DFT results

Ge(100)-(2×1):H with one H per dimer atom, etch step (*Ge)2(*GeH)Ge• + CH3F(g) → (*Ge)2(*GeH)GeF + CH3(g) (the dangling bond taking F from CH3F), 1.28 nm² cell by r²SCAN+rVV10 → Ge-F distance at the transition state (a bond that the reaction forms) 2.04 Å, fluorine–carbon separation in the transition state for the bond that breaks 1.77 Å, lower limit on the imaginary-mode frequency νi at the saddle point 644 cm⁻¹